Calculated properties

Hf(OMe)4 adsorbed on β-Si3N4(0001) with 6.0 F and 6.0 NH per nm², coverage 0.67 per nm², intact | r²SCAN+rVV10 (remark: not checked against measurements; counts from the monomer, though the vapour can be largely dimers; at best metastable, as a reacted form is lower in r2SCAN+rVV10) | ΔE_ads (negative means binding): -0.90 eV